First-principles data

Formula; Space group; Case; Theory; Remark; Result; expt.
Hf2Ta3WSn2; Pm, no. 6; -; PET-OMat-S (machine-learned potential); -; formation energy referenced to the P21/m phases of HfW2Sn and HfTa2Sn -27.68 meV atom⁻¹; -
HgZn2S2Se; P3m1, no. 156; -; r2SCAN+SOC; doubtful: it includes the strain energy of another functional's geometry; ΔEf -0.67 eV per atom; -
Cs2Ca2H2ClF3; Fmmm, no. 69; -; HISS; -; "directionally averaged hole effective mass (harmonic mean) 0.992 mₑ; Hill-averaged shear modulus GH 23.09 GPa; Hill Young's modulus EH 57.10 GPa; largest normal-mode wavenumber at the simulation cell's Brillouin-zone center 1013 cm⁻¹; isotropic Poisson ratio (VRH) 0.236; aggregate compressional wave velocity VP 4.400 km s⁻¹"; -
zinc tantalate; Imm2, no. 44; (100) facet, 5.6 Å film; HISS; -; computed E_gap 6.16 eV; bulk ZnTa2O6 (Pbcn): band gap = 4.36 eV
Nb2CuZn3; P6_3/mmc, no. 194; -; MACE-MPA-0 (machine-learned potential); -; ΔEf -0.11 eV per atom; -
Ca3YIn12; P4/mmm; neutral Ca interstitial, 32-atom cell, from the pure elements; r2SCAN; doubtful; ΔEf 1.26 eV; -
Na2HgF4; C2/m, no. 12; (001) facet, 15.3 Å film; LDA; -; electron affinity 4.44 eV; -
zinc-blende cadmium selenide; -; (110) facet, 4.3 Å film; LDA; -; ionisation energy 5.81 eV; CdSe (phase not stated): ionisation energy = 6.62 eV (single crystal, (110) face, 1x1 surface)
Hf3Zn2; P4/mmm, no. 123; (101) facet, 6.3 Å film; optPBE-vdW; doubtful: it includes the strain energy of another functional's geometry; surface energy 1.87 J/m^2; -
AlInSi2S6; P312, no. 149; -; r2SCAN+D3(BJ); -; effective mass of electrons 0.26 mₑ; -
SrNbNO2; P4mm, no. 99; C incorporated on the N sublattice, 1 in 8; r2SCAN; -; ΔE_sub 4.19 eV; -
Ir2InGa; P4/mmm, no. 123; (110) facet, 12.6 Å film; HSE12s+SOC; -; computed E_gap 0.00 eV; -
rhombohedral calcium uranate; -; -; LDA; doubtful; directionally averaged hole effective mass (harmonic mean) 1.711 mₑ; -
CoB2SnO6; R-3; F substituting for O, 1 in 18; r2SCAN+rVV10; -; "total spin moment ms of the cell 8 μ_B; maximum atom-resolved spin moment 2.488 μ_B"; -
Ca3Mn2O7; Cmc21; Cl substituting for O (site 3 of 4), 1 in 28; r2SCAN+rVV10; not the ground state; "total spin moment ms of the cell 25 μ_B; maximum atom-resolved spin moment 2.813 μ_B"; -
RbAu2PSe4; I222, no. 23; (010) facet, 16.0 Å film; LDA; -; computed E_gap 1.55 eV; -
V2Pt9Ag; P4/mmm, no. 123; -; r2SCAN+rVV10; -; "DOS within ~0.4 eV of EF 0.862 states/eV per atom; spin polarization ratio near the Fermi energy 28.36 %; maximum atom-resolved spin moment 1.318 μ_B"; -
WSb2S; C2/m; (010) surface, 7.9 Å film; r2SCAN; -; surface energy 0.92 J/m^2; -
Mg3Bi2; R-3c; (0001) surface, 8.6 Å film; MS-PBEl; -; ionisation energy 4.25 eV; -
Pt8Zn3; C2/m, no. 12; -; r2SCAN; -; ΔEf -0.32 eV per atom; -
SrCaIr4In4; Cmmm, no. 65; -; PET-OMAD-S (machine-learned potential); -; "Hill-averaged shear modulus GH 25.25 GPa; Hill Young's modulus EH 70.23 GPa; largest normal-mode wavenumber at the simulation cell's Brillouin-zone center 213.6 cm⁻¹; formation energy referenced to the I4/mmm phases of SrIr2In2 and CaIr2In2 1.663 meV atom⁻¹; isotropic Poisson ratio (VRH) 0.391; aggregate compressional wave velocity VP 3.676 km s⁻¹"; -
D024 TiPd3; P63/mmc; Mn substituting for Ti (site 2 of 2), 1 in 12; PBEsol; -; "DOS within ~0.4 eV of EF 0.303 states/eV per atom; spin polarization ratio near the Fermi energy 7.02 %; total spin moment ms of the cell 4.959 μ_B; maximum atom-resolved spin moment 4.133 μ_B"; -
ScInGaCrO6; R3, no. 146; -; PBEsol+U+SOC; -; "maximum atom-resolved spin moment 2.991 μ_B; maximum absolute m_orb over all atomic sites 0.031 μ_B"; -
thallium manganese chloride; Pnma, no. 62; (001) facet, 14.4 Å film; PBEsol; -; surface energy 0.13 J/m^2; -